DFT results

K2NiCl4 (space group P4/mmm) | GGA-PBEsol | lowest optical-branch frequency at the BZ center (negative for an imaginary mode) 82.05 cm⁻¹
tetragonal Rb3CsF2Br2 (space group No. 139) | GGA-PBE | lowest optical-branch frequency at the BZ center (negative for an imaginary mode) -81.30 cm⁻¹ | orientationally averaged electronic relative permittivity εr,∞ 2.263 | direction-averaged n(0) 1.504 | Δn (ne − no) -0.007
GdInO3 (space group C2/m) | SevenNet-l3i5 (machine-learned potential) | lowest optical-branch frequency at the BZ center (negative for an imaginary mode) 55.72 cm⁻¹
tetragonal Al6Ir5Rh (space group No. 123) | MACE-MPA-0 (machine-learned potential) | lowest optical-branch frequency at the BZ center (negative for an imaginary mode) 53.00 cm⁻¹
orthorhombic Al4Pt (space group No. 68) | MACE-MPA-0 (machine-learned potential) | lowest optical-branch frequency at the BZ center (negative for an imaginary mode) -60.32 cm⁻¹
orthorhombic NiCu2Co (space group No. 65) | EAM (force field) | lowest optical-branch frequency at the BZ center (negative for an imaginary mode) 120.2 cm⁻¹
tetragonal Ni2SiAl (space group No. 123) | MACE-MPA-0 (machine-learned potential) | lowest optical-branch frequency at the BZ center (negative for an imaginary mode) 119.5 cm⁻¹
h-MgO (space group P63/mmc), -1.6% biaxial strain in the (11-20) plane | GGA-PBE | lowest optical-branch frequency at the BZ center (negative for an imaginary mode) 287.2 cm⁻¹ | orientationally averaged electronic relative permittivity εr,∞ 2.963 | direction-averaged n(0) 1.721; vs lab value: unstrained MgO (NaCl type, Fm-3m): electronic permittivity 3; unstrained MgO (periclase, Fm-3m): refractive index 1.74 (visible light)
Cs2Sn2Cl3Br3 (space group Cm) | MACE-MPA-0 (machine-learned potential) | lowest optical-branch frequency at the BZ center (negative for an imaginary mode) 23.38 cm⁻¹
trigonal ordered Cd0.5Zn0.5Se (space group No. 156) | GGA-PBEsol | lowest optical-branch frequency at the BZ center (negative for an imaginary mode) 40.24 cm⁻¹
hcp Fe (space group P63/mmc) | BLYP (remark: doubtful) | lowest optical-branch frequency at the BZ center (negative for an imaginary mode) 197.2 cm⁻¹
orthorhombic Na5In3O4 (space group No. 65) | MACE-MPA-0 (machine-learned potential) | lowest optical-branch frequency at the BZ center (negative for an imaginary mode) -94.45 cm⁻¹